First-principles data

## orthorhombic ordered Ba₀.₅Sr₀.₅PtGe₃ in Amm2
DFT (r2SCAN) results
volume: 21.2 Å³/atom

## monoclinic InSbSe in Cm
DFT-LDA results
calculated smallest direct gap: 1.224 eV

## hexagonal AlNiMg₂ in P6₃/mmc, +0.75% uniaxial strain along [1-100]
DFT (PBEsol) results
density of states within about 0.2 eV of the Fermi level: 0.357 states/eV per atom
energy relative to the unstrained cell: 0.269 meV/atom
uniaxial stress, positive in tension: 0.703 GPa

## monoclinic GaIn₅Se₆ in Cm
HSE06+D3 results
calculated band gap: 1.27 eV

## orthorhombic GaAlS₂Te in Pmm2
r²SCAN0 results
calculated band gap: 4.12 eV

## monoclinic Ag₃Cu₂Pd₂ in Cm, +3% biaxial strain in the (010) plane
PET-OMAD-S (machine-learned potential) results
volume: 14.6 Å³/atom

## Cs2PbCl4 in C2/m
DFT-LDA results
remark: doubtful: it includes the strain energy of another functional's geometry
energy of formation: -1.82 eV/atom

## β-CuCNS in R3m, -3% biaxial strain in the (10-10) plane
WC results
energy relative to the unstrained cell: 12.86 meV/atom
mean in-plane stress, positive in tension: -3.990 GPa